Calculated properties

| crystal | functional | result |
|---|---|---|
| R-3m AgScO2(0001) on C2/m Ga2O3(100) | r2SCAN+rVV10 | work of separation 0.756 J/m²; shortest distance across the interface 2.30 angstrom; interface dipole potential -0.251 eV |
| fcc Cu (100) on a rosiaite-type PbSb2O6 (11-20) substrate | r2SCAN+rVV10 | shortest distance across the interface 1.93 angstrom; interface dipole potential -1.03 eV |